Relaxed structures from a DFT study of a free-standing (011) film of 8 cation layers cut from polar orthorhombic (Pca21) Hf0.5Zr0.5O2; polar axis c, Hf and Zr in alternate planes, with 4 H2O taken up on each face and 1 × (H⁺ taken off on the positive face and H⁺ added on the negative face) per 37 Å² cell

They can include metastable forms, forms that only their symmetry keeps from distorting, and reference structures, such as a clean host or a free molecule. Many lattices were held, and may come from another functional. Learned potentials proposed many of the starting structures, and made any amorphous part.

A film (16 H, 8 Hf, 40 O and 8 Zr atoms), relaxed in r2SCAN+rVV10:
72
Lattice="5.2481 0 0 0.0182 7.1418 0 0 0 33" pbc="T T F"
H 4.849 3.665 7.003
H 2.137 3.64 7.624
O 4.215 3.75 7.721
H 4.29 5.42 7.916
O 1.515 4.097 8.205
O 4.269 6.366 8.248
H 1.66 5.746 8.264
H 3.268 6.566 8.38
O 1.794 6.677 8.587
H 3.335 1.572 8.66
H 2.587 4.19 9.283
O 3.941 1.594 9.412
Zr 5.222 3.465 9.559
Hf 0.246 0.071 9.815
O 1.268 1.882 9.831
O 3.214 4.201 10.088
O 0.604 5.151 10.503
Hf 2.779 1.762 11.349
O 3.942 6.962 11.259
O 1.335 0.154 11.628
Zr 2.411 5.396 11.606
O 4.61 2.676 11.665
O 1.924 3.326 12.293
O 3.85 5.145 13.105
Zr 5.022 7.057 13.173
Hf 0.131 3.556 13.323
O 3.208 1.02 13.377
O 1.214 5.463 13.409
O 0.578 1.563 14.017
O 3.964 3.371 14.89
Hf 2.756 5.22 14.97
Zr 2.407 1.778 15.079
O 1.339 3.662 15.184
O 4.502 6.402 15.19
O 1.897 6.9 15.726
O 3.808 1.572 16.678
Zr 5.035 3.434 16.768
Hf 0.137 7.135 16.859
O 1.183 1.847 16.977
O 3.235 4.598 16.962
O 0.612 5.146 17.496
O 3.969 6.92 18.425
Hf 2.737 1.651 18.515
O 1.336 0.054 18.744
Zr 2.396 5.306 18.657
O 4.48 2.834 18.786
O 1.854 3.322 19.283
O 3.817 5.151 20.266
Zr 5.04 6.994 20.256
O 3.249 1.024 20.485
Hf 0.083 3.507 20.537
O 1.161 5.379 20.583
O 0.609 1.519 21.042
O 3.866 3.304 21.988
Hf 2.734 5.067 22.053
Zr 2.432 1.761 22.156
O 1.365 3.542 22.334
O 4.444 6.42 22.365
H 0.855 6.694 22.774
O 1.824 6.854 22.796
H 4.236 7.098 23.048
H 0.513 3.534 23.721
O 3.464 1.359 23.929
H 4.12 2.019 24.207
O 3.007 4.772 24.233
H 3.861 4.33 24.467
O 0.055 3.444 24.604
H 2.891 5.572 24.84
H 2.98 0.402 25.107
H 0.74 3.634 25.252
O 2.755 6.833 25.778
H 1.834 6.999 25.997

A film (16 H, 8 Hf, 40 O and 8 Zr atoms), relaxed in r2SCAN+rVV10:
72
Lattice="5.2481 0 0 0.0182 7.1418 0 0 0 33.1" pbc="T T F"
H 4.811 3.554 7.022
H 2.139 3.669 7.655
O 4.196 3.59 7.76
H 4.397 5.537 7.897
O 1.504 4.13 8.222
H 1.712 5.653 8.29
O 4.393 6.418 8.312
H 2.915 6.659 8.516
O 1.893 6.609 8.6
H 3.404 1.639 8.677
H 2.608 4.204 9.323
O 3.918 1.597 9.494
Zr 5.219 3.455 9.585
O 1.255 1.859 9.847
Hf 0.205 0.044 9.851
O 3.224 4.215 10.124
O 0.621 5.151 10.531
O 3.963 6.967 11.31
Hf 2.767 1.757 11.389
O 1.355 0.141 11.668
O 4.602 2.683 11.713
Zr 2.41 5.389 11.656
O 1.916 3.329 12.321
O 3.85 5.145 13.156
Zr 5.031 7.058 13.223
O 3.214 1.022 13.425
Hf 0.128 3.553 13.367
O 1.213 5.458 13.458
O 0.587 1.564 14.058
O 3.969 3.369 14.939
Hf 2.759 5.218 15.02
Zr 2.414 1.774 15.128
O 1.345 3.657 15.232
O 4.504 6.405 15.239
O 1.897 6.898 15.773
O 3.811 1.569 16.73
Zr 5.04 3.43 16.815
Hf 0.139 7.131 16.91
O 1.186 1.843 17.028
O 3.24 4.597 17.012
O 0.616 5.143 17.543
O 3.972 6.916 18.477
Hf 2.74 1.648 18.567
Zr 2.399 5.301 18.708
O 1.339 0.049 18.795
O 4.481 2.834 18.837
O 1.855 3.319 19.335
O 3.816 5.148 20.32
Zr 5.041 6.989 20.309
O 3.25 1.021 20.538
Hf 0.083 3.502 20.589
O 1.16 5.374 20.636
O 0.609 1.515 21.095
O 3.865 3.3 22.041
Hf 2.733 5.064 22.107
Zr 2.432 1.757 22.209
O 1.365 3.538 22.388
O 4.441 6.418 22.421
H 0.853 6.69 22.828
O 1.821 6.85 22.849
H 4.234 7.094 23.105
H 0.508 3.53 23.773
O 3.458 1.357 23.987
H 4.114 2.018 24.265
O 3.004 4.77 24.289
H 3.857 4.327 24.523
O 0.052 3.443 24.657
H 2.891 5.57 24.898
H 2.985 0.4 25.17
H 0.738 3.633 25.304
O 2.769 6.83 25.842
H 1.852 6.997 26.078

A film (16 H, 8 Hf, 40 O and 8 Zr atoms), relaxed in r2SCAN+rVV10:
72
Lattice="5.2481 0 0 0.0182 7.1418 0 0 0 31.8" pbc="T T F"
H 4.099 3.574 7.009
H 1.302 3.998 6.975
O 2.185 4.391 7.139
H 1.983 5.347 7.218
O 4.908 3.803 7.486
H 4.561 5.427 7.599
O 4.357 6.374 7.848
H 2.101 0.635 7.884
H 3.367 6.475 7.974
O 1.829 6.89 8.143
H 2.749 4.288 8.769
O 4.013 1.597 9.241
Hf 0.205 0.127 9.459
O 1.328 1.928 9.486
Zr 5.176 3.373 9.489
O 3.195 4.281 9.654
O 0.681 5.207 10.017
Hf 2.803 1.7 10.968
O 3.945 6.909 10.968
O 1.314 0.16 11.294
Zr 2.391 5.38 11.261
O 4.514 2.803 11.441
O 1.855 3.343 11.851
O 3.841 5.145 12.822
Zr 5.02 7.053 12.869
O 3.224 1.025 13.073
Hf 0.159 3.582 13.071
O 1.22 5.462 13.096
O 0.604 1.569 13.699
O 3.985 3.368 14.616
Hf 2.776 5.222 14.673
Zr 2.429 1.758 14.781
O 1.371 3.658 14.892
O 4.512 6.414 14.897
O 1.902 6.896 15.432
O 3.813 1.57 16.402
Zr 5.048 3.423 16.49
Hf 0.124 0 16.57
O 1.195 1.844 16.685
O 3.256 4.6 16.675
O 0.621 5.147 17.199
O 3.969 6.924 18.142
Hf 2.745 1.646 18.255
Zr 2.397 5.318 18.351
O 1.333 0.064 18.451
O 4.501 2.801 18.514
O 1.865 3.325 18.993
O 3.856 5.124 19.933
Zr 5.041 7.008 19.965
Hf 0.105 3.507 20.249
O 3.239 0.999 20.255
O 1.191 5.388 20.263
O 0.633 1.525 20.779
O 3.865 3.272 21.691
Hf 2.782 5.051 21.7
Zr 2.383 1.78 21.959
O 4.531 6.337 22.044
O 1.372 3.607 22.061
H 0.91 6.609 22.412
O 1.876 6.784 22.492
H 4.285 7.054 22.671
H 0.6 4.021 23.509
O 3.709 1.287 23.575
H 5.194 1.555 23.756
O 0.953 1.611 23.944
O 3.134 4.918 23.956
H 1.187 0.7 24.165
H 3.379 0.677 24.242
H 3.989 4.52 24.263
O 0.396 4.192 24.469
H 2.373 4.573 24.452
H 0.505 3.297 24.825

A film (16 H, 8 Hf, 40 O and 8 Zr atoms), relaxed in r2SCAN+rVV10:
72
Lattice="5.2481 0 0 0.0182 7.1418 0 0 0 31.7" pbc="T T F"
H 4.097 3.569 7.037
H 1.299 3.989 7
O 2.183 4.382 7.159
H 1.981 5.339 7.237
O 4.905 3.796 7.515
H 4.554 5.421 7.629
H 2.089 0.627 7.897
O 4.349 6.367 7.881
H 3.358 6.47 8.003
O 1.82 6.883 8.16
H 2.747 4.281 8.797
O 4.011 1.589 9.269
Hf 0.204 0.12 9.486
O 1.326 1.92 9.514
Zr 5.174 3.365 9.516
O 3.193 4.273 9.681
O 0.68 5.199 10.043
Hf 2.801 1.692 10.995
O 3.942 6.901 10.995
O 1.312 0.152 11.322
Zr 2.389 5.372 11.29
O 4.512 2.796 11.468
O 1.853 3.335 11.879
O 3.839 5.137 12.849
Zr 5.018 7.046 12.896
O 3.222 1.018 13.1
Hf 0.157 3.574 13.098
O 1.217 5.455 13.123
O 0.602 1.562 13.727
O 3.983 3.36 14.643
Hf 2.775 5.215 14.701
Zr 2.427 1.751 14.808
O 1.368 3.652 14.919
O 4.51 6.406 14.924
O 1.9 6.889 15.458
O 3.811 1.562 16.429
Zr 5.047 3.415 16.515
Hf 0.139 7.135 16.597
O 1.194 1.837 16.712
O 3.256 4.595 16.702
O 0.622 5.139 17.227
O 3.968 6.915 18.166
Hf 2.744 1.635 18.283
Zr 2.396 5.315 18.376
O 1.326 0.057 18.475
O 4.501 2.79 18.54
O 1.87 3.32 19.017
O 3.868 5.13 19.965
Zr 5.04 7.002 19.998
O 3.222 0.959 20.278
Hf 0.109 3.502 20.267
O 1.196 5.39 20.294
O 0.617 1.514 20.808
O 3.843 3.236 21.647
Hf 2.787 5.036 21.715
Zr 2.36 1.753 21.982
O 1.372 3.606 22.075
O 4.518 6.351 22.119
H 0.978 6.625 22.626
O 1.945 6.761 22.571
H 4.276 7.041 22.762
H 0.712 4.177 23.515
O 3.577 1.548 23.714
H 5.171 1.585 23.834
O 0.913 1.673 23.972
H 3.296 3.574 24.009
O 3.224 4.551 23.955
H 4.149 4.811 24.211
H 3.112 1.028 24.38
H 0.959 2.524 24.438
O 0.502 4.446 24.45
H 1.264 4.983 24.7

A film (16 H, 8 Hf, 40 O and 8 Zr atoms), relaxed in r2SCAN+rVV10:
72
Lattice="5.2481 0 0 0.0182 7.1418 0 0 0 32.8" pbc="T T F"
H 4.096 3.573 7.044
H 1.298 3.997 7.014
O 2.181 4.389 7.179
H 1.979 5.346 7.256
O 4.903 3.801 7.522
H 4.559 5.426 7.634
H 2.099 0.633 7.924
O 4.355 6.373 7.884
H 3.365 6.474 8.01
O 1.828 6.888 8.183
H 2.744 4.287 8.806
O 4.009 1.595 9.277
Hf 0.202 0.125 9.497
O 1.323 1.926 9.523
Zr 5.172 3.371 9.524
O 3.191 4.28 9.691
O 0.676 5.205 10.053
Hf 2.799 1.698 11.004
O 3.941 6.907 11.005
O 1.31 0.158 11.331
Zr 2.387 5.378 11.299
O 4.509 2.803 11.476
O 1.85 3.341 11.888
O 3.835 5.144 12.859
Zr 5.015 7.051 12.906
O 3.219 1.024 13.109
Hf 0.153 3.581 13.108
O 1.214 5.46 13.132
O 0.598 1.569 13.732
O 3.977 3.368 14.653
Hf 2.769 5.221 14.711
Zr 2.42 1.755 14.814
O 1.365 3.656 14.929
O 4.509 6.409 14.935
O 1.896 6.897 15.464
O 3.809 1.563 16.432
Zr 5.039 3.425 16.526
Hf 0.139 7.13 16.611
O 1.184 1.838 16.724
O 3.247 4.606 16.713
O 0.62 5.141 17.239
O 3.973 6.915 18.181
Hf 2.736 1.644 18.266
Zr 2.399 5.298 18.407
O 1.339 0.046 18.497
O 4.476 2.834 18.539
O 1.85 3.316 19.032
O 3.813 5.146 20.023
Zr 5.039 6.987 20.013
O 3.248 1.022 20.241
Hf 0.08 3.501 20.293
O 1.157 5.371 20.339
O 0.607 1.514 20.797
O 3.863 3.299 21.746
Hf 2.729 5.062 21.809
Zr 2.43 1.755 21.914
O 1.362 3.535 22.091
O 4.437 6.417 22.124
H 0.848 6.689 22.531
O 1.817 6.848 22.551
H 4.23 7.092 22.81
H 0.501 3.528 23.474
O 3.453 1.354 23.693
H 4.109 2.015 23.97
O 2.999 4.77 23.992
H 3.852 4.327 24.226
O 0.045 3.441 24.358
H 2.884 5.568 24.602
H 2.975 0.397 24.881
H 0.732 3.631 25.004
O 2.757 6.829 25.553
H 1.84 6.996 25.786
